SrGaN (space group P4/nmm) by r2SCAN, for the best-conducting or the mean polarisation → photon energy at which the imaginary part of the interband dielectric function reaches 1 (highest-conductivity polarization or polarization average) 0.74 eV, lowest plasmon energy (best-conducting or mean polarization) 0.76 eV